Computed values

## Sr₂In₂AlPb (P3m1), uniaxial [11̄00] strain of +1.2%
GGA-PBE results
lattice constant a: 5.024 Å
density: 5.744 g/cm³
mean distance to the nearest neighbour: 3.111 Å
shortest distance from Pb to its first shell of neighbours: 3.066 Å
longest distance from Pb to its first shell of neighbours: 3.420 Å
mean transverse strain: -0.589 %

## GaNbSe₄ (P2/m)
PBE+D3(BJ) results
lattice constant a: 5.804 Å
lattice constant b: 3.506 Å
lattice constant c: 6.513 Å
density: 5.997 g/cm³
mean distance to the nearest neighbour: 2.557 Å
β of the conventional cell: 91.31 °